DFT results

Calculations on a 2D sheet of Bi3Sb3S4Te5 [No. 1] (1L) with SCAN (remark: doubtful: it includes the strain energy of another functional's geometry) yield a formation energy of -0.14 eV atom⁻¹.
Calculations on SrPd2Au4 [I4/mmm] with PET-OMat-S (machine-learned potential) yield a formation energy of -0.44 eV atom⁻¹.
Calculations on a neutral Sn-on-Au antisite (site 2 of 3) in Y6Au5Sn [Cmmm] (36-atom cell) with r2SCAN yield a mean outward relaxation of the nearest neighbours around the defect of 0.072 Å and a maximum atomic displacement in the host lattice of 0.093 Å.
Calculations on a sheet of AuHS [Aem2] (3 layers) with HSE06+D3 yield a height difference Δz between the highest and lowest atoms of 13.91 Å and a mean interlayer spacing ⟨d⟩ of 5.048 Å.
Calculations on Li-site Sn in α-Li2O (site fraction 1/16) with PBEsol yield a ΔE_sub of 5.54 eV.
With HISS, we obtain for RuCo3(11-20) [No. 187] (6.4 Å thin film) a computed E_gap of 0.00 eV.
Calculations on the (11-20) surface of CsCdTlCl6 [P312] (10.2 Å film) with HSE06 yield a computed minimum direct energy gap of 3.398 eV.
With HSEsol, we obtain for the (100) surface of RbMgMnCl6 [C2] (13.0 Å film) an E_vac − E_VBM of 8.00 eV.
Calculations on Pt-site Na in half-Heusler TiPtGe [No. 216] (site fraction 1/8) with MS0 yield a M_tot per cell of 1 μB and a largest atomic spin magnetic moment of 0.190 μB.
With PBEsol, we obtain for ScCo2Al [No. 221] a Γ-point frequency of the computational cell's topmost phonon branch of 371.0 1/cm, a ν_VRH of 0.273, an isotropic aggregate VP of 6.645 km s⁻¹, a transverse elastic wave velocity in the polycrystal of 3.716 km s⁻¹ and a Debye temperature ΘD from the average sound velocity of 525.6 K.
With MS1, we obtain for O-site N (4-fold site) in NaBa2Ta3O9 [No. 164] (site fraction 1/18) (remark: doubtful: it includes the strain energy of another functional's geometry) a ΔE_sub of 2.50 eV.
Calculations on Nb2Ir2In [No. 127] with BEEF-vdW yield an atomic volume of 17.9 A^3/atom.
Calculations on Sr5N2S2 [C2/m] with r2SCAN yield a formation energy of -1.43 eV atom⁻¹.
Calculations on Ta2Nb2CN3(11-20) [No. 164] (7.7 Å thin film) with r2SCAN yield a surface energy of 2.54 J m-2.
With r²SCAN+D3(BJ), we obtain for a neutral O vacancy (next to 1 Cd, 2 Sn and 1 Zn) in Cd2Sn3ZnO6 [Cm] (24-atom cell, from the pure elements) an E_f of 3.60 eV.
Calculations on MnFe4(001) [No. 69] (9.9 Å thin film) with r2SCAN yield a computed E_gap of 0.00 eV.
With r2SCAN, we obtain for P-site B (3-fold site) in Ba3Cu4P4 [No. 164] (site fraction 1/12) a density of electronic states g(E) within roughly 0.4 eV on either side of the Fermi level of 0.493 states/eV per atom.
With PBEsol, we obtain for a neutral Ga-site vacancy (site 2 of 4) in Ce2NiGa10 [No. 139] (26-atom simulation cell) a mean outward relaxation of the nearest neighbours around the defect of -0.381 Å and a maximum atomic displacement in the host lattice of 0.651 Å.
With rigid-ion Morse (force field), we obtain for Si2GeO6 [No. 5] an E_mix (ref. SiO2 and GeO2, both P3221) of 7.776 meV per atom.
Calculations on Ga3PAs2(110) [No. 20] (15.9 Å thin film) with r2SCAN yield a surface energy of 1.18 J m-2.
With r²SCAN+rVV10, we obtain for Au-site Pd in Au2Cu [No. 139] (site fraction 1/18) (remark: doubtful: the cells may differ in a second way, such as a distortion that only some of them made, so their differences needn't come from the stated change) a density of electronic states g(E) within roughly 0.4 eV on either side of the Fermi level of 0.246 states/eV per atom.
With WC, we obtain for Be-site C in zinc-blende BeS [No. 216] (site fraction 1/27) (remark: doubtful: it includes the strain energy of another functional's geometry) a ΔE_sub of 7.04 eV.
With HSE12s, we obtain for BeCdSe2(100) [No. 33] (13.5 Å thin film) an E_vac − E_VBM of 6.45 eV.
Calculations on Br-site Se (next to 1 Fe) in Cs3FeBr5 [No. 140] (site fraction 1/20) with r²SCAN+rVV10 yield a ΔE_sub of 1.45 eV.
Calculations on a neutral Ga-site vacancy (5-fold site) in Ca2Cu4ZnGa3 [No. 115] (30-atom simulation cell) with r2SCAN yield a density of electronic states g(E) within roughly 0.4 eV on either side of the Fermi level of 0.448 states/eV per atom.
With r²SCAN+rVV10, we obtain for TaMoS3Te [P2/m] a density of electronic states g(E) within roughly 0.4 eV on either side of the Fermi level of 0.448 states/eV per atom.
With r²SCAN+D3(BJ), we obtain for S-site As (site 3 of 5) in NbW3S5Te3 [No. 156] (site fraction 1/15) (remark: doubtful) a density of electronic states g(E) within roughly 0.4 eV on either side of the Fermi level of 0.380 states/eV per atom.
Calculations on K-site Sr in perovskite KNiF3 [No. 221] (site fraction 1/6) with LDA (remark: doubtful: it includes the strain energy of another functional's geometry) yield a ΔE_sub of -2.16 eV.
Calculations on a neutral Au vacancy in SrAuBi [F-43m] (24-atom cell) with PBEsol yield a density of electronic states g(E) within roughly 0.4 eV on either side of the Fermi level of 0.207 states/eV per atom.
Calculations on Pt5Cu6Zn(001) [No. 71] (17.1 Å thin film) with r2SCAN yield a mean nearest-neighbour distance of 2.597 Å, a z_max − z_min of the slab's atomic positions of 15.26 Å and a shortest interatomic distance d_min of 2.553 Å.
Calculations on a thin (100)-oriented layer of CaPd2InGa (ca. 9 Å thick, in the ordered crystal's own setting, outermost Ga sites occupied by Sn) with N12 yield an E_vac − EF of 3.65 eV.
Calculations on the (001) surface of NaGaAs [C2/m] (14.2 Å film) with PBEsol yield a surface energy of 0.23 J m-2.